Simulation summary

ZnSn in Pm-3m, No. 221 | DFT (PBEsol) | ΔH<sub>f</sub> 0.1 eV/atom
V<sub>2</sub>Nb<sub>4</sub>C<sub>3</sub> in P-3m1, No. 164 | vdW-DF3-opt1 | volume 13 Å3/atom